{"compound": "Fe2Pt", "space_group": "I4/mmm", "method": "GGA-PBEsol", "PBEsol saturation magnetization μ_0M_s [T]": 1.79}